## t-ZrO2, silicon substituting for oxygen (Si(O))
r²SCAN with HSE06 band edges results
remark: further charges may be stable
charge-state transition level (2-/4+) referenced to the VBM: 4.53 eV
charge-state transition level (2-/4+) under the CBM: 1.18 eV

## IrSbP (P21/c), P vacancy
r²SCAN with HSE06 band edges results
remark: further charges may be stable
charge-state transition level (-/0) referenced to the VBM: 0.11 eV
charge-state transition level (-/0) under the CBM: 1.35 eV

## zinc-blende SiGe, silicon vacancy (V(Si)), an ordered alloy
HSE06 hybrid DFT results
charge-state transition level (3-/2-) referenced to the VBM: 1.04 eV
charge-state transition level (3-/2-) under the CBM: 0.06 eV

## MgSeO3 (Pnma), sulfur substituting for oxygen (S(O)), site 8d at 0.18 0.08 0.36
HSE06 hybrid DFT results
charge-state transition level (2+/4+) referenced to the VBM: 0.30 eV
charge-state transition level (2+/4+) under the CBM: 5.31 eV
charge-state transition level (0/2+) referenced to the VBM: 1.12 eV
charge-state transition level (0/2+) under the CBM: 4.49 eV

## NbMg2N3 (C2/c), tungsten substituting for niobium (W(Nb))
HSE06 hybrid DFT results
remark: further charges may be stable
charge-state transition level (0/+) referenced to the VBM: 1.98 eV
charge-state transition level (0/+) under the CBM: 0.33 eV

## Be2GeSiP4 (I-4), C on P's site
DD-RSH-CAM results
charge-state transition level (-/0) referenced to the VBM: 0.06 eV
charge-state transition level (-/0) under the CBM: 1.61 eV

## LuSeO3F (P21/m), oxygen vacancy (V(O)), site 2e at 0.08 0.25 0.47
DD-RSH-CAM results
charge-state transition level (+/2+) referenced to the VBM: 2.50 eV
charge-state transition level (+/2+) under the CBM: 4.99 eV
charge-state transition level (0/+) referenced to the VBM: 3.37 eV
charge-state transition level (0/+) under the CBM: 4.12 eV

## BN (F-43m), Be on B's site next to interstitial H
PBE0 results
charge-state transition level (2-/0) referenced to the VBM: 5.38 eV